We ran GGA-PBE on Ti4FeCo3 in Im-3m (remark: doubtful: it includes the strain energy of another functional's geometry) and found that its energy of mixing from TiFe and TiCo in the Pm-3m structure is 1.615 meV/atom.